{"formula": "CdZn3Se2Te2", "sg": "R3m", "case": "(11-20) surface, 6.3 Å film", "xc": "hybrid DFT (HSE06)", "ionisation energy [eV]": 5.99}
{"formula": "ZrTiI₄", "sg": "Cm", "case": "two-dimensional structure, 1 layer thick", "xc": "r2SCAN+D3(BJ)", "ionisation energy [eV]": 4.31}
{"formula": "(112̄0)-oriented Hg₂Zn₃Se₃Te₂ surface", "sg": "R3m", "case": "film 6.3 angstroms in thickness", "xc": "DFT (r2SCAN)", "ionisation energy [eV]": 5.57}
{"formula": "(100)-oriented Mg₂ZnN₂ surface", "sg": "C2/m", "case": "film 13.9 angstroms in thickness", "xc": "BEEF-vdW", "ionisation energy [eV]": 4.37}
{"formula": "(110)-oriented Mg₂SeTe surface", "sg": "I4̄2d", "case": "film 17.5 angstroms in thickness", "xc": "DFT-PBEsol", "ionisation energy [eV]": 5.99}
{"formula": "(100)-oriented In₅P₄As surface", "sg": "I4̄", "case": "film 18.7 angstroms in thickness", "xc": "MS2", "ionisation energy [eV]": 4.70}
{"formula": "ScSiTe₃", "sg": "P3̄1m", "case": "two-dimensional structure, 2-layer slab", "xc": "rev-vdW-DF2", "ionisation energy [eV]": 5.47}
{"formula": "Hf₄S₅SeTe₂", "sg": "Pm", "case": "two-dimensional structure, 1 layer thick", "xc": "HSE06+D3", "ionisation energy [eV]": 5.33}